DFT results

The (110) surface plane of Ir3Se2Te4 (space group C2/m, no. 12) (11.6 Å thick film) was studied in N12, where its work function equals 4.70 eV.